crystal	space group	case	theory	remark	conduction-band effective mass [mₑ]
Ga5 In1 Te6	-	2D form, biaxial strain ε∥ = -2.4%	DFT-LDA	-	0.41
Hf1 O8 Ti2 Zr1	No. 6	-	GGA-PBEsol	doubtful	2.80
As1 Ga2 P1	No. 115	+0.5% equibiaxial strain in (100)	GGA-PBEsol	-	0.06
Al1 B1 P2	No. 156	-2% equibiaxial strain in (0001)	GGA-PBE	doubtful	0.39
Cd2 Cs1 K1 N4 Y2	No. 121	-	GGA-PBEsol	doubtful: the gap is so narrow that the bands may be inverted	0.24
As1 Br4 Li1	No. 12	-	vdW-DF-cx	-	0.58
Pb4HfZrSn2O12	Amm2	+1% biaxial strain in the (100) plane	GGA-PBE	-	0.47
Mg1 O6 Si2 Zn1	No. 8	-	optB88-vdW	-	0.39
Al4 Ge1 Mg1 N6	No. 8	-	GGA-PBEsol	-	0.29
Hf2 S3 Se1	-	2D form	GGA-PBEsol	-	0.36
Ga1 In3 Se2 Te2	-	2D form, +2% in-plane uniaxial strain perpendicular to the shortest lattice vector, other dimensions fixed	PBE+D3	-	0.18
h-BN	P63/mmc	-	GFN1-xTB (tight binding)	-	0.71